At the r²SCAN level, ClDyO3Ti (C2/m, no. 12) shows an electron mass parallel to the b-axis of 2.2 m_0 and an electron m* at 3° relative to the a axis of 25 m_0.
According to r²SCAN+rVV10, CsHgZnCl5 (cesium mercury zinc chloride) (C2/c, no. 15) has an E_hull of 38 meV/atom, an atomisation energy per atom of 2.67 eV/atom, a ρ_calc of 4.09 g/cm³ and a formation energy per atom including spin-orbit coupling of -1.443 eV/atom.